Calculated properties

crystal & functional & remark & result \\
\hline
amorphous Si95Zr5 oxynitride with 71% N & r2SCAN with HSE06's shift & a learned potential made the glass & computed Eg (Tauc) 3.97 eV; RI at 633 nm 1.940 \\
a-HfZrLaMgOxNy (Hf:Zr:La:Mg = 38:29:21:12, O:N = 60:40) & r2SCAN+rVV10 & a learned potential made the glass & material density 7.084 g/cm3; elastic modulus 123 GPa; average coordination number of the cations 5.71; mean bond distance 2.215 Å; per-atom formation energy -2.78 eV atom⁻¹ \\
amorphous Zr58La42 oxide & r2SCAN with HSE06's shift & a learned potential made the glass & computed Eg (Tauc) 5.19 eV; RI at 633 nm 2.120 \\
a-Si–N–H (70 at.% Si, 19 at.% N and 11 at.% H, 2.304 g/cm3) & r²SCAN & a learned potential made the glass & zero-frequency dielectric constant 13.4 \\